Computed values

DFT (r2SCAN) predicts that monoclinic Pd2Pt3Cu4 in C2/m, no. 12 has a reflectance at 450 nm of 60 %, a reflectance at 550 nm of 65 %, a reflectance at 633 nm of 68 % and a reflectance at 650 nm of 68 %.